Task: estimate the r²SCAN result for AgCd<sub>2</sub>GaS<sub>4</sub> (I-42m).
Answer: bulk modulus 64 GPa